{"formula": "LaRhAl3", "sg": "I4mm", "xc": "r²SCAN", "g(E_F) [per eV per atom]": 0.60}
{"formula": "UEu6O12", "sg": "No. 148", "xc": "r²SCAN", "ΔE_f [eV per atom]": -3.29}
{"formula": "CuK5O2S", "sg": "No. 123", "xc": "r²SCAN+rVV10", "energy separation between the two highest valence bands [eV]": 0.00}
{"formula": "SnFeZnO4", "sg": "No. 91", "xc": "r²SCAN+U", "average iron spin moment with its induced spin polarisation included [μ_B]": 4}
{"formula": "Ge2ON2", "sg": "No. 44", "xc": "r²SCAN", "r2SCAN gap without SOC [eV]": 3.23}
{"formula": "Fe6IrPt5", "sg": "Immm", "case": "193Ir Mössbauer spectrum", "xc": "r²SCAN", "isomeric shift of iridium referred to Ir metal [mm/s]": 0.25}
{"formula": "CaAu4Zn2Ga", "sg": "R-3m", "xc": "r²SCAN", "g(E_F) [per eV per atom]": 0.34}
{"formula": "IrTlCs2F6", "sg": "No. 225", "xc": "r²SCAN", "ΔE_hull [meV per atom]": 22, "cohesive energy (E_coh) [eV per atom]": 3.89, "calculated density [g/cc]": 6.44, "formation energy E_f calculated with spin–orbit coupling (SOC) [eV per atom]": -2.295}